DFT results

We ran DFT (r2SCAN) on rhombohedral La3MnCo8 intermetallic (R3m) and found that its largest spin moment within a sphere is 4.04 μB.
When orthorhombic La2CoCu3 intermetallic (Pmm2) is calculated with DFT (r2SCAN), the largest spin moment within a sphere is 1.52 μB.
When monoclinic barium zirconium vanadium oxide Ba3Zr2VO9 (C2/m) is calculated with r2SCAN+U, the largest spin moment within a sphere is 0.79 μB.
When tetragonal Mn2AgZn9 intermetallic (P4/mmm) is calculated with DFT (r2SCAN), the largest spin moment within a sphere is 3.58 μB.
When cubic GdHO (F-43m) is calculated with DFT (r2SCAN), the largest spin moment within a sphere is 6.86 μB.
When VInSn4 (P4/mcc) is calculated with DFT (r2SCAN), the largest spin moment within a sphere is 1.79 μB.
When rhombohedral Ti2Co3Ga2 intermetallic (R-3m) is calculated with DFT (r2SCAN), the largest spin moment within a sphere is 0.98 μB.
We ran DFT (r2SCAN) on Li2Hg(HF2)F4 (C2/m) and found that its largest spin moment within a sphere is 0.32 μB.
We ran DFT (r2SCAN) on Y5Fe2 (C2/c) and found that its largest spin moment within a sphere is 2.46 μB and its best other order less best altermagnet is -17 meV per magnetic atom.
We ran r2SCAN+U on monoclinic B2O4V (C2/c) and found that its largest spin moment within a sphere is 2.18 μB.
When tetragonal NbV2Ga4 intermetallic (I4/mmm) is calculated with DFT (r2SCAN), the largest spin moment within a sphere is 1.51 μB.
We ran r2SCAN+rVV10 on orthorhombic cesium vanadium telluride Cs2VTe3 (Cmcm) and found that its largest spin moment within a sphere is 1.37 μB.
We ran r2SCAN+rVV10 on orthorhombic BrGdSe (Pmmn) and found that its largest spin moment within a sphere is 6.98 μB.
When tetragonal sodium manganese phosphide NaMnP (P4/nmm) is calculated with DFT (r2SCAN), the largest spin moment within a sphere is 3.76 μB. As measured, it has an ordered moment of 3.65 μB (PbFCl type, for Mn, extrapolated to 0 K).
We ran DFT (r2SCAN) on Mn3Ga2Al2 (C2/m) and found that its largest spin moment within a sphere is 3.25 μB.
We ran DFT (r2SCAN) on tetragonal lanthanum magnesium cobalt germanide LaMgCoGe2 (I-4m2) and found that its largest spin moment within a sphere is 1.69 μB.
We ran DFT (r2SCAN) on orthorhombic AuCrGeS3 (Cmcm) and found that its largest spin moment within a sphere is 2.73 μB and its best other order less best altermagnet is -2.9 meV per magnetic atom.
We ran DFT (r2SCAN) on tetragonal Sc3CrRu4 intermetallic (P4/mmm) and found that its largest spin moment within a sphere is 2.26 μB.
We ran DFT (r2SCAN) on tetragonal Gd2Mo3O12 and found that its largest spin moment within a sphere is 6.86 μB, its mean spin splitting in the top 1 eV of filled states is 0.004 eV and its mean spin splitting in the bottom 1 eV of empty states is 0.003 eV.
When monoclinic palladium gold fluoride PdAuF5 (C2/c) is calculated with DFT (r2SCAN), the largest spin moment within a sphere is 0.51 μB.
When orthorhombic CuFeO6Pb2Sr2 (Pmc2_1) is calculated with r2SCAN+U, the largest spin moment within a sphere is 3.86 μB, the mean spin splitting in the top 1 eV of filled states is 0.004 eV, the mean spin splitting in the bottom 1 eV of empty states is 0.010 eV and the best other order less best altermagnet is -2.2 meV per magnetic atom.
We ran DFT (r2SCAN) on orthorhombic MnAgAu6 intermetallic (Amm2) and found that its largest spin moment within a sphere is 4.40 μB.
When trigonal potassium magnesium nickel fluoride K3MgNi2F9 (P-3m1) is calculated with r2SCAN+U, the largest spin moment within a sphere is 1.75 μB.
When tetragonal ordered Hf0.5Ti0.5MnIrAl (P-4m2) is calculated with DFT (r2SCAN), the largest spin moment within a sphere is 3.68 μB and the best other order less best altermagnet is -13 meV per magnetic atom.
When Cr3Al8 (C2/m) is calculated with DFT (r2SCAN), the largest spin moment within a sphere is 2.89 μB.
When Ba2CoPdN (P4/mmm) is calculated with DFT (r2SCAN), the largest spin moment within a sphere is 1.40 μB.
When CaFeSiO5 (C2/c) is calculated with r2SCAN+U, the largest spin moment within a sphere is 3.34 μB and the best other order less best altermagnet is -17 meV per magnetic atom.
When monoclinic lithium lead cobalt oxide Li4PbCoO6 (C2) is calculated with r2SCAN+U, the largest spin moment within a sphere is 1.06 μB.
When MnPdZn2 (I4/mmm) is calculated with DFT (r2SCAN), the largest spin moment within a sphere is 4.00 μB.
We ran r2SCAN+U on tetragonal Ba2FeGe2O7 (P-42_1m) and found that its largest spin moment within a sphere is 3.36 μB, its mean spin splitting in the top 1 eV of filled states is 0.000 eV and its mean spin splitting in the bottom 1 eV of empty states is 0.00 eV.
When monoclinic potassium barium uranium telluride K2BaUTe4 (P2/m) is calculated with r2SCAN+rVV10, the largest spin moment within a sphere is 2.19 μB.
When tetragonal GeNi4O8V (I-4m2) is calculated with r2SCAN+U, the largest spin moment within a sphere is 1.68 μB.